Calculated properties

Task: estimate the r²SCAN+rVV10 result for a single H atom adsorbed on clean InP(110).
Answer: shortest distance to an P atom at the most stable adsorption site 1.42 Å, perpendicular height over the clean surface's highest atom, in the most favorable site 0.73 Å, q<sub>Bader</sub> at the most stable adsorption site -0.49 e and magnitude of the Hirshfeld atomic spin population N↑ − N↓ of the adatom at the minimum-energy site 0.00 μ_B